Task: estimate the transition-state theory on optB88-vdW//r²SCAN+rVV10 result for the reaction [C5H14NSi]* + Mo(NtBu)2(NMe2)2 → NMe2* + [C5H14NSi]Mo(NtBu)2(NMe2)* (Mo(NtBu)2(NMe2)2 = bis(tert-butylimido)bis(dimethylamido)molybdenum) at a full inhibitor layer of (dimethylamino)trimethylsilane (bound by SiMe3(NMe2) → SiC5H14N* + ½ H2; 2.0 per nm²) on clean Mo(110) surface (A = 1.54 nm², P = 10 Pa) (remark: not checked against measurements; the product can fall back, so it assumes a further step that takes 1 s; with estimated vibrations).
Answer: log10(r_net / s⁻¹) per site at 150 °C, competing reactions neglected -10.2, log10(r_net / s⁻¹) per site at 250 °C, competing reactions neglected -10.0 and log10(r_net / s⁻¹) per site at 350 °C, competing reactions neglected -11.4